Simulation summary

r²SCAN run on MgVSi₂O₆ in C2/c, #15 finished: maximum local moment m_max = 2.18 μ_B, volume magnetization μ0M = 0.00 T, energy of the lowest non-ferromagnetic order relative to the ferromagnetic state = -95 meV per magnetic atom
r²SCAN run on GeSiS₄ in P2₁/c, #14 finished: DOS effective mass of electrons mde = 1.14 m_0, hole density-of-states effective mass = 5.13 m_0, closest approach in energy of the next band to the lowest conduction band in the vicinity of the CBM = 0.00 eV, smallest principal value of the conduction-band effective mass tensor = 0.26 m_0, effective electron mass mn* in the direction of largest mass = 5.00 m_0, magnitude of the exchange splitting of the conduction band edge = 0.00 eV
r²SCAN run on Zr₃Si(5 1 0) slab in P4₂/n, #86 finished: surface energy = 1.94 J/m²
r²SCAN run on BaAg₃Te₃ in P6₃/m, #176 finished: shear modulus of elasticity = 7 GPa, Young's modulus = 19 GPa